First-principles data

According to transition-state theory on ωB97M-V//r2SCAN+rVV10, the reaction NH2* + CF3COOH → O2CCF3* + NH3 on amorphous Si₃N₄ with 4.3 NH₂ and 4.3 NH per 100 Å² of surface (1.16 nm² cell, gas at 10 Pa) (remark: r2SCAN+rVV10 missed its lab check on sticking probabilities; its edge-sharing tetrahedra may be unusually reactive; one patch of a glass that a learned potential made; the slab has a lower form) has a log10 of the net rate per site in s⁻¹, ignoring competing reactions (150 °C) of 2.9, a log10 of the net rate per site in s⁻¹, ignoring competing reactions (250 °C) of 2.2, a log10 of the net rate per site in s⁻¹, ignoring competing reactions (350 °C) of 1.7 and a log10 of the net rate per site in s⁻¹, ignoring competing reactions (450 °C) of 1.4.

According to transition-state theory on r2SCAN+rVV10, the reaction [C2H5S]* + HfCp(NMe2)3 → NMe2* + [C2H5S]Hf(C5H5)(NMe2)2 (HfCp(NMe2)3 = (cyclopentadienyl)tris(dimethylamido)hafnium) at a full inhibitor layer of diethyl sulfide (bound by Et2S → C2H5S* + C2H5*; 2.7 per nm²) on bare tungsten(110) (1.48 nm² cell, gas at 10 Pa) (remark: not checked against measurements; from a constrained structure, not a true saddle; the final products' energy is unknown; with estimated vibrations) has a log10 of the net rate per site in s⁻¹, ignoring competing reactions (150 °C) of -28.3, a log10 of the net rate per site in s⁻¹, ignoring competing reactions (250 °C) of -24.2 and a log10 of the net rate per site in s⁻¹, ignoring competing reactions (350 °C) of -21.5.

At the transition-state theory on optB88-vdW//r2SCAN+rVV10 level, the reaction OctSH → C8H17S* + H* (by S-H scission, opening one of the surface's Si-O bonds; OctSH = 1-octanethiol) on methyl-terminated amorphous SiO₂ with residual OH (2.8 Si-CH₃ and 1.4 OH per nm²), a model of SiOCH (2.90 nm² cell, gas at 10 Pa) (remark: r2SCAN+rVV10 missed its lab check on sticking probabilities; one patch of a glass that a learned potential made; the product can fall back, so it assumes a further step that takes 1 s; the slab may have a lower form) shows a log10 of the net rate per site in s⁻¹, ignoring competing reactions (150 °C) of -8.9, a log10 of the net rate per site in s⁻¹, ignoring competing reactions (250 °C) of -10.2, a log10 of the net rate per site in s⁻¹, ignoring competing reactions (350 °C) of -11.0 and a log10 of the net rate per site in s⁻¹, ignoring competing reactions (450 °C) of -11.6.

According to transition-state theory on r2SCAN+rVV10, the reaction Ru(chd)(CO)3 → Ru(chd)(CO)3* (between the inhibitors; Ru(chd)(CO)3 = tricarbonyl(1,3-cyclohexadiene)ruthenium) at a full inhibitor layer of (dimethylamino)trimethylsilane (bound by SiMe3(NMe2) → SiC5H14N* + ½ H2; 1.9 per nm²) on bare Ru(0001) (1.57 nm² cell, gas at 10 Pa) (remark: not checked against measurements; from a constrained structure, not a true saddle; the inhibitors move aside, over an unknown barrier; the top may be a constrained point on the way into the layer; with estimated vibrations) has a log10 of the net rate per site in s⁻¹, ignoring competing reactions (150 °C) of 3.3, a log10 of the net rate per site in s⁻¹, ignoring competing reactions (250 °C) of 2.3 and a log10 of the net rate per site in s⁻¹, ignoring competing reactions (350 °C) of 1.6.

At the transition-state theory on rev-vdW-DF2//r2SCAN+rVV10 level, the reaction HfCp(NMe2)3 → HfCp(NMe2)3* (between the inhibitors; HfCp(NMe2)3 = (cyclopentadienyl)tris(dimethylamido)hafnium) at a full inhibitor layer of 1,3-dimethylimidazol-2-ylidene (bound by IMe + H* → C5H9N2*; 0.8 per nm²) on non-crystalline HfO₂ with 6.7 surface OH groups per square nanometer (1.19 nm² cell, gas at 10 Pa) (remark: not checked against measurements; from a constrained structure, not a true saddle; one patch of a glass that a learned potential made; the product can fall back, so it assumes a further step that takes 1 s; the top may be a constrained point on the way into the layer; with estimated vibrations) shows a log10 of the net rate per site in s⁻¹, ignoring competing reactions (150 °C) of -2.8, a log10 of the net rate per site in s⁻¹, ignoring competing reactions (250 °C) of -6.1 and a log10 of the net rate per site in s⁻¹, ignoring competing reactions (350 °C) of -8.4.

According to transition-state theory on optB88-vdW//r2SCAN+rVV10, the reaction RuO4 → RuO3* + O* at a full inhibitor layer of ethanethiol (bound by EtSH → C2H5S* + ½ H2; 5.0 per nm²), less one molecule per cell, on clean (100) surface of TiN (1.78 nm² cell, gas at 10 Pa) (remark: not checked against measurements; its electronic state is in doubt; other bonds change too; the inhibitors move aside, over an unknown barrier; the product can fall back, so it assumes a further step that takes 1 s; with estimated vibrations) has a log10 of the net rate per site in s⁻¹, ignoring competing reactions (150 °C) of -10.1, a log10 of the net rate per site in s⁻¹, ignoring competing reactions (250 °C) of -8.0 and a log10 of the net rate per site in s⁻¹, ignoring competing reactions (350 °C) of -6.6.

At the transition-state theory on rev-vdW-DF2//r2SCAN+rVV10 level, the reaction SiH3Me → SiH2Me* + H* (SiH3Me = methylsilane) on non-crystalline Al₂O₃ with 7.2 surface OH groups per square nanometer (1.11 nm² cell, gas at 10 Pa) (remark: this method missed its lab check on sticking probabilities; includes a surface proton's move; one patch of a glass that a learned potential made; the product can fall back, so it assumes a further step that takes 1 s; the slab has a lower form; with estimated vibrations) shows a log10 of the net rate per site in s⁻¹, ignoring competing reactions (150 °C) of -18.7, a log10 of the net rate per site in s⁻¹, ignoring competing reactions (250 °C) of -17.9, a log10 of the net rate per site in s⁻¹, ignoring competing reactions (350 °C) of -17.3 and a log10 of the net rate per site in s⁻¹, ignoring competing reactions (450 °C) of -16.9.

According to transition-state theory on optB88-vdW//r2SCAN+rVV10, the reaction Mo(NtBu)2(NMe2)2 → Mo(NtBu)2(NMe2)* + NMe2* (Mo(NtBu)2(NMe2)2 = bis(tert-butylimido)bis(dimethylamido)molybdenum) at a full inhibitor layer of trimethoxy(propyl)silane (bound by Si(nPr)(OMe)3 → SiC5H13O2* + CH2O* + ½ H2; 2.0 per nm²) on bare molybdenum(110) (1.54 nm² cell, gas at 10 Pa) (remark: not checked against measurements; a product has no bond to the surface, and might desorb; the inhibitors move aside, over an unknown barrier; the product can fall back, so it assumes a further step that takes 1 s; with estimated vibrations) has a log10 of the net rate per site in s⁻¹, ignoring competing reactions (150 °C) of -25.8, a log10 of the net rate per site in s⁻¹, ignoring competing reactions (250 °C) of -24.2 and a log10 of the net rate per site in s⁻¹, ignoring competing reactions (350 °C) of -23.4.